Simulation summary

HgZnSSe [P3m1] by GLLB-SC -> hole mass (harmonic mean over directions) 0.222 m_e
SiH4 [I-43m], -2.4% (111) biaxial strain by rVV10 (remark: doubtful) -> hole mass (harmonic mean over directions) 1.188 m_e
BaGe3O4 [P-62c], using the BaSn3O4 cell parameters by WC -> hole mass (harmonic mean over directions) 0.998 m_e
CsAg2Br3 [Cmcm] by rSCAN -> hole mass (harmonic mean over directions) 1.181 m_e